Within ωB97X-D3(BJ), gaseous YCl2(NEtMe) (name: dichloro(ethylmethylamido)yttrium) is found to have a net Hirshfeld charge on the Y atom of 0.82 e, a charge on each chlorine atom by Hirshfeld partitioning of -0.33 e and a q$_{Hirshfeld}$(NEtMe) of -0.17 e.
A Pt atom (bonded to 8 C) of intact adsorbed Pt(MeCp)Me3 on bare α-Al$_{2}$O$_{3}$ (0001) substrate (surface coverage 0.73 nm⁻²) was studied in r2SCAN ΔSCF on r2SCAN+rVV10 geometries (remark: not checked against measurements; less sure for a transition metal in a compound), where its core-level Pt 4f7/2 binding-energy shift (relative to Pt bonded to 8 C in gaseous Pt(MeCp)Me3) equals 0.16 eV, its initial-state part of the Pt 4f7/2 shift (relative to Pt bonded to 8 C in gaseous Pt(MeCp)Me3) equals 0.89 eV and its final-state (screening) part of the Pt 4f7/2 shift (relative to Pt bonded to 8 C in gaseous Pt(MeCp)Me3) equals -0.73 eV.
Within B3LYP-D4/C-PCM, the first intermediate along the Si–N bond-breaking pathway for Si(NH$_{2}$)$_{3}$-N(SiH$_{3}$)$_{2}$ (SiN_x cluster model) + HF in water (3 further explicit waters, etchant at 1 mol/L, associative path; at this point: adduct) is found to have a d(Si–N) for the bond to the leaving group of 1.773 Å, a silicon–fluorine distance in the new bond of 1.717 Å and an angle between the newly bound group and the leaving group at the reaction center of 96 deg.
the gas-phase ligand exchange MoH2Cp2 + SiH3N(CH3)2 → MoH(N(CH3)2)Cp2 + SiH4 was studied in PW6B95-D3(BJ)//ωB97X-D3(BJ) (remark: not checked against measurements; part of the path wasn't followed, so the barrier may be higher), where its Δ‡H at 298 K (singlet PES, referenced to separated reactants) equals 216.5 kJ mol⁻¹.